{"formula": "(11-20) 180° domain boundary of R3c LiNbO3", "case": "the Y wall", "xc": "r²SCAN+rVV10", "mean Li bond length inside a domain [Å]": 2.132, "mean Nb bond length inside a domain [Å]": 2.004, "mean Li bond length at the domain wall [Å]": 2.143, "mean Nb bond length at the domain wall [Å]": 1.993, "mean bond length lav of Li at the top of the barrier to domain-wall motion [Å]": 2.151, "mean bond length lav of Nb at the top of the barrier to domain-wall motion [Å]": 1.992}